First-principles data

crystal & symmetry & method & remark & result \\
\hline
In(101) on LaPO4(010) (monazite structure) & - & r2SCAN+rVV10 & - & interface spacing 2.40 angstrom \\
NbGa$_{3}$(112) on top of LaRhO$_{3}$(110) & - & r2SCAN+rVV10 & - & shortest nearest-neighbor distance across the interface 1.91 angstrom; interface dipole potential step ΔV 1.38 eV \\
Pnma IrSi(101) on I41/amd BaCu2O2(112) & - & r2SCAN+rVV10 & this method failed a lab check: work of separation & work per unit area to separate the interface into two free surfaces 2.38 J/m2 \\
NiMnSb(111) on top of Bi$_{2}$O$_{3}$(10-1) & - & r2SCAN+rVV10 & - & shortest nearest-neighbor distance across the interface 1.84 angstrom; interface dipole potential step ΔV 0.185 eV \\
BaAgSb(10-10) on top of BaSe(100) & - & r2SCAN+rVV10 & - & work per unit area to separate the interface into two free surfaces 0.631 J/m2; shortest nearest-neighbor distance across the interface 2.54 angstrom; interface dipole potential step ΔV 0.566 eV \\
Ni$_{3}$Si on SiGe(001) & - & r2SCAN with HSE06 band edges & - & n-SBH 0.741 eV; p-SBH 0.293 eV \\
GaAl$_{2}$N$_{3}$ & Cm, monoclinic & HSE06 with spin-orbit coupling where it matters, at 300 K & - & m*$_{DOS}$,e (HSE06) 0.28 m_0 \\
In0.125Ga0.875As/In0.125Al0.3125Ga0.5625As on InP(001) & - & HSE06 + spin-orbit coupling & - & conduction band offset of In$_{0.125}$Al$_{0.3125}$Ga$_{0.5625}$As with respect to In$_{0.125}$Ga$_{0.875}$As 0.316 eV; valence band offset of In$_{0.125}$Ga$_{0.875}$As with respect to In$_{0.125}$Al$_{0.3125}$Ga$_{0.5625}$As 0.174 eV; computed E$_{g}$(In$_{0.125}$Ga$_{0.875}$As) 0.616 eV; computed E$_{g}$(In$_{0.125}$Al$_{0.3125}$Ga$_{0.5625}$As) 1.11 eV \\
Pt(111) on top of AlB$_{2}$(10-11) & - & r2SCAN+rVV10 & - & work per unit area to separate the interface into two free surfaces 4.12 J/m2; shortest nearest-neighbor distance across the interface 2.08 angstrom; contact potential difference (CPD) 1.31 eV \\
CoSi$_{2}$(111)/SnO(001) Schottky contact & - & r2SCAN+rVV10 with HSE06 band edges & this method failed a lab check: a barrier's change between two metals on one substrate & n-SBH -0.218 eV; p-SBH 0.460 eV \\
Fm-3m SrF2(111) on I4/mcm TlInSe2(100) & - & r2SCAN+rVV10 & - & work per unit area to separate the interface into two free surfaces 0.244 J/m2; shortest nearest-neighbor distance across the interface 3.22 angstrom; interface dipole potential step ΔV -0.112 eV \\
Pm-3m NiAl(110) on P4/nmm ThOTe(001) & - & r2SCAN+rVV10 & - & shortest nearest-neighbor distance across the interface 2.51 angstrom; interface dipole potential step ΔV 0.200 eV \\
WO$_{3}$(010) (monoclinic tungsten trioxide structure) with a Cu(111) overlayer & - & r2SCAN+rVV10 with HSE06 band edges & - & n-SBH -0.0393 eV \\
monolayer WSSe stacked on monolayer PtSeS & - & HSE06 with r2SCAN's spin-orbit shift & - & computed E$_{g}$(PtSeS) 2.11 eV; computed E$_{g}$(WSSe) 1.90 eV \\
VN(100) on top of SrS$_{2}$(112) & - & r2SCAN+rVV10 & this method failed a lab check: work of separation & work per unit area to separate the interface into two free surfaces 0.984 J/m2 \\
ZrSe$_{2}$(0001)/RbAu(110) interface & - & r2SCAN+rVV10 with HSE06 band edges & - & valence band offset of ZrSe$_{2}$ with respect to RbAu -1.39 eV; conduction band offset of ZrSe$_{2}$ with respect to RbAu -0.720 eV \\
MnNi$_{3}$Ge$_{2}$ & P2$_{1}$/m, monoclinic & r2SCAN & - & max. atomic moment 3.62 Bohr magnetons; saturation magnetization 0.00 T; Fermi-level spin polarization magnitude 0.00 %; magnetic energy difference ΔE = E$_{other}$ − E$_{FM}$ (lowest-energy other order) -9 meV per magnetic atom \\
P42/mnm IrO2(110) on I-42m V3S(110) & - & r2SCAN+rVV10 & - & work per unit area to separate the interface into two free surfaces 3.84 J/m2; shortest nearest-neighbor distance across the interface 1.94 angstrom; contact potential difference (CPD) 2.46 eV \\
cubic CdS(111)A on top of Sb$_{2}$Te$_{2}$Se(0001) & - & r2SCAN+rVV10 & - & work per unit area to separate the interface into two free surfaces 0.370 J/m2; shortest nearest-neighbor distance across the interface 3.17 angstrom; interface dipole potential step ΔV 0.465 eV \\
CrO$_{2}$(100) on top of Mg$_{3}$NF$_{3}$(100) & - & r2SCAN+rVV10 & this method failed a lab check: work of separation & work per unit area to separate the interface into two free surfaces 1.33 J/m2 \\
junction between InAlAs (68.75% In) and CdSSe (62.5% Se) (substrate: InP(110)) & - & HSE06 + spin-orbit coupling & this method failed a lab check: barrier for electrons & conduction band offset of CdS$_{0.375}$Se$_{0.625}$ with respect to In$_{0.6875}$Al$_{0.3125}$As -0.328 eV \\
Ca$_{2}$Ge(011)/BaF$_{2}$(110) interface & - & r2SCAN+rVV10 with HSE06 band edges & - & valence band offset of Ca$_{2}$Ge with respect to BaF$_{2}$ 7.47 eV; conduction band offset of Ca$_{2}$Ge with respect to BaF$_{2}$ -0.670 eV \\
K$_{2}$Ca(SeO$_{3}$)$_{2}$ & R-3m, rhombohedral & r2SCAN+rVV10 & - & incompressibility 48 GPa \\
Pt$_{3}$W–a-HfO$_{2}$ interface & - & r2SCAN with HSE06 band edges & a learned potential made the glass; doubtful & p-SBH 3.26 eV \\